First-principles data

[r2SCAN] K2Pt8P (space group Amm2, orthorhombic): total magnetic moment per atom = 0.0 μB per atom
[r²SCANh] Mg15BeSn16P32 (space group P-4, tetragonal): total magnetic moment per atom = 0.0 μB per atom
[r²SCAN+rVV10] HfGa7Sb8 (space group F-43m, cubic): total magnetic moment per atom = 0.0 μB per atom
[r2SCAN] Ni12In2AlTe2 (space group I4mm, tetragonal) (remark: the magnetic order is undecided): total magnetic moment per atom = 0.1 μB per atom
[r²SCAN+U+rVV10] NaCrF6 (space group P4_2/mcm, tetragonal) (remark: the magnetic order is undecided): total magnetic moment per atom = 0.0 μB per atom
[r²SCAN+rVV10] Ti5Os8Sn3 (space group Pm-3m, cubic): total magnetic moment per atom = 0.0 μB per atom
[r²SCAN+rVV10] NiIrGe2 (space group P2_1/m, monoclinic): total magnetic moment per atom = 0.0 μB per atom
[r2SCAN] Ac3BiSe3 (space group R3c, rhombohedral): total magnetic moment per atom = 0.0 μB per atom
[r2SCAN] Mn4Ge3Si (space group R3, rhombohedral) (remark: the magnetic order is undecided): total magnetic moment per atom = 1.1 μB per atom
[r2SCAN] CdZn3As4O14 (space group P21): total magnetic moment per atom = 0.0 μB per atom
[r2SCAN] NaSiBO4 (space group I-4, tetragonal): total magnetic moment per atom = 0.0 μB per atom
[r²SCAN+rVV10] Na3VSe4 (space group P2_12_12_1, orthorhombic): total magnetic moment per atom = 0.0 μB per atom